Calculated properties

crystal  symmetry  theory  remark  result
Mg8PdCd7Si16P32  P-4  r²SCANh  -  atomic volume 21 Å3/atom
SmPd2Al3  P6/mmm  DFT (r2SCAN)  4f levels left out  calculated bandgap energy 0.0 eV
Cu2Ge3Te2I4  P-3m1  DFT (r2SCAN)  -  magnetic moment 0.0 μB/atom
YRh3O6(0 1 1) surface  P212121  DFT (r2SCAN)  may be polar  surface energy per unit area 1.9 J m-2